Simulation summary

- SrMgF$_4$ (Cmc2$_1$, No. 36): r²SCAN mean Bader basin volume V$_{Bader}$ of Sr 16.7 Å^3, mean Bader basin volume V$_{Bader}$ of Mg 4.4 Å^3, mean Bader basin volume V$_{Bader}$ of F 14.6 Å^3
- Y$_3$Ag$_2$Ga$_4$ (C2/m, No. 12): r²SCAN elastic constant C$_{11}$ 149 GPa, elastic constant C$_{12}$ 55.1 GPa, elastic constant C$_{13}$ 41.3 GPa, elastic constant C$_{22}$ 164 GPa, elastic constant C$_{23}$ 51.7 GPa, elastic constant C$_{33}$ 143 GPa